Computed values

crystal, symmetry, system, method, remark, result
MgZn₅S₂Te₄, P3m1, 6 GPa, GGA-PBEsol, -, lowest optical phonon at the zone centre (negative if imaginary) 16.64 cm⁻¹
Sr₃Be₃SbAs₂H₃, R3, -, r²SCAN, -, static permittivity 13.2
Ga₃Sb₂As, P-1, -, GGA-PBEsol, -, volume 26.7 Å³ per atom
W₂RhAl, I4/mmm, -, RPA@r2SCAN, doubtful: it includes the strain energy of another functional's geometry, energy of formation -0.17 eV per atom
Hf₄AgCu, P4/mmm, -, GGA-PBEsol, without LO-TO splitting, top optical phonon 161 cm⁻¹
MoNi3, Pmmm, on the lattice of MoPt3, EAM (force field), -, lowest optical phonon at the zone centre (negative if imaginary) 15.61 cm⁻¹
Mg₂CdSe₃, Cc, -, TM, -, volume 26.7 Å³ per atom
Sn₃Pb₃S₂Se₄, C2, -, r²SCAN, without LO-TO splitting, top optical phonon 196 cm⁻¹
Ni₃PdIn₄, Im-3m, -, GGA-PBEsol, without LO-TO splitting, top optical phonon 210 cm⁻¹
TaPt2S2Se4, P3m1, -, rVV10, -, lowest optical phonon at the zone centre (negative if imaginary) 21.21 cm⁻¹
BaSrIn₂N₂, Imma, -, GGA-PBEsol, -, volume 21.7 Å³ per atom
Na₂CdZn₃AlGaTe₈, P1, -, GGA-PBEsol, -, mean electron mass 0.13 electron masses
K₂AcLaTe₄, P2/m, -, GGA-PBEsol, without LO-TO splitting, top optical phonon 139 cm⁻¹
Mo3Rh2Co, P-6m2, -, SCAN, -, net moment 0.17 μB per atom
ZrRh2Ga, I4/mmm, -, mBEEF, -, density of states within about 0.2 eV of the Fermi level 0.257 states/eV per atom; mean Fermi velocity 7.098 10⁵ m/s
TiNbC₂, P-6m2, -, r2SCAN+SOC, -, energy of formation -0.72 eV per atom